First-principles data

At the r²SCAN level, Co6H [P-31m] shows a formation energy from the elements of 0.04 eV per atom. At the r²SCAN level, Mg3Ag3Zn8 [Pm-3m] (no spin) shows a formation energy from the elements of 0.04 eV per atom. At the r²SCAN+rVV10 level, In6WO12 [R-3] shows a formation energy from the elements of -2.00 eV per atom. According to HSE, Cd3BeTe4 [I-42m] has a formation energy from the elements of -0.55 eV per atom. According to r²SCAN+rVV10, Ag6MnCl12 [R-3] has a formation energy from the elements of -0.78 eV per atom. At the r²SCAN level, Fe4AlSi3 [P4/mmm] shows a formation energy from the elements of -0.29 eV per atom. At the r²SCAN+rVV10 level, Ag3SnTe4 [I-42m] shows a formation energy from the elements of -0.09 eV per atom. At the r²SCAN+U level, CdCrIO6 [P312] shows a formation energy from the elements of -1.25 eV per atom.